Simulation summary

Co2NiAg (I4/mmm), Pb substituting for Ag, 1 in 9 by r2SCAN-L (remark: doubtful: it includes the strain energy of another functional's geometry) -> energy of substitution 0.2 eV
tetragonal P2Zn3, Ti replacing Zn (site 1 of 3), substituted fraction x = 1/24 by SCAN+rVV10 (remark: doubtful: it includes the strain energy of another functional's geometry) -> energy of substitution -0.2 eV
Sb2Se2Te (R3m, rhombohedral), Fe replacing Sb (next to 3 Se and 3 Te), substituted fraction x = 1/14 by r2SCAN+rVV10 -> energy of substitution 0.4 eV
CSc2 (P-3m1, trigonal), Au replacing Sc, substituted fraction x = 1/18 by PET-OMat-S (machine-learned potential) -> energy of substitution 1.0 eV
hexagonal graphite (C), S substitutional (site 1 of 2), substituted fraction x = 1/48 by r2SCAN+rVV10 (remark: doubtful: the cell's symmetry or starting geometry may have kept it from a lower structure) -> energy of substitution 5.4 eV
Al3As4Ga3P2 (Pmm2, orthorhombic), Si replacing Ga (next to 3 As and 1 P), substituted fraction x = 1/6 by HSE06 hybrid DFT (remark: doubtful: it includes the strain energy of another functional's geometry) -> energy of substitution 1.8 eV
Au2Nb3 (I4/mmm, tetragonal), Mo replacing Au, substituted fraction x = 1/10 by SCAN (remark: doubtful: it includes the strain energy of another functional's geometry) -> energy of substitution 1.6 eV
SSeTe2Zn4 (R3m, rhombohedral), Al replacing Zn (next to 3 S and 1 Te), substituted fraction x = 1/16 by HSE06 hybrid DFT (remark: doubtful: it includes the strain energy of another functional's geometry) -> energy of substitution 1.1 eV
Pb3S4Se2Sn3 (P-1, triclinic), Ga replacing Sn (next to 3 S and 3 Se), substituted fraction x = 1/9 by DFT-LDA (remark: doubtful: it includes the strain energy of another functional's geometry) -> energy of substitution 1.2 eV
inverse perovskite AuORb3, Ag replacing Au, substituted fraction x = 1/7 by HSE06 hybrid DFT (remark: doubtful: it includes the strain energy of another functional's geometry) -> energy of substitution 0.7 eV
Si3SrZn4 (P4/mmm, tetragonal), Ba replacing Sr, substituted fraction x = 1/4 by PET-MAD-S 1.6 (machine-learned potential) -> energy of substitution 0.0 eV
IrNiV6 (Pm-3, cubic), Co replacing Ir, substituted fraction x = 1/4 by DFT (PBEsol) -> energy of substitution 1.1 eV
Mo2S8WZr (P3m1, trigonal), Bi replacing Zr, substituted fraction x = 1/4 by mBEEF (remark: doubtful: it includes the strain energy of another functional's geometry) -> energy of substitution 5.9 eV
In5GaP4Sb2 (Pm), Al substituting for In (site 1 of 5), 1 in 10 by mBEEF (remark: doubtful: it includes the strain energy of another functional's geometry) -> energy of substitution -0.6 eV
Cu4Sc3Sn2 (P31m, trigonal), Fe replacing Cu (9-fold site), substituted fraction x = 1/12 by MACE-MPA-0 (machine-learned potential) -> energy of substitution 1.1 eV
Ba2LaPd4Sn3 (C222, orthorhombic), Sr replacing Ba, substituted fraction x = 1/6 by MACE-MPA-0 (machine-learned potential) -> energy of substitution 0.0 eV
LiNbO2 (P6_3/mmc, hexagonal), Co replacing Li, substituted fraction x = 1/8 by r2SCAN meta-GGA -> energy of substitution 4.2 eV
OSc4Y (Cmcm, orthorhombic), In replacing Y, substituted fraction x = 1/4 by DFT (PBEsol) (remark: doubtful: it relaxed to a cell whose proportions differ from the given one's by over 8%) -> energy of substitution -1.1 eV
Ca2LaCu (P4mm), Ag substituting for Cu, 1 in 8 by PET-OMat-S (machine-learned potential) -> energy of substitution -0.3 eV
Mo2CrMn3 (R-3m), Ni substituting for Cr, 1 in 4 by r2SCAN meta-GGA -> energy of substitution -0.3 eV
In3N8Sc4Y (Pm, monoclinic), C replacing N (site 5 of 8), substituted fraction x = 1/16 by GAM (remark: doubtful: it includes the strain energy of another functional's geometry) -> energy of substitution 3.2 eV
SSe2Te2Zn5 (Cm, monoclinic), P replacing Se (site 1 of 2), substituted fraction x = 1/6 by DFT (PBEsol) -> energy of substitution 1.5 eV
LiGaSi2O6 (C2/c), Ge substituting for Si, 1 in 8 by r2SCAN+D3(BJ) (remark: doubtful: the cell isn't fully relaxed) -> energy of substitution 3.9 eV
HfPtS8Sn2 (P3m1, trigonal), Br replacing S (site 6 of 8), substituted fraction x = 1/24 by r2SCAN+rVV10 (remark: doubtful) -> energy of substitution 0.3 eV